[DFT (r2SCAN)] TlCo4S4 (I4/m): atomic volume = 18.8 Å³/atom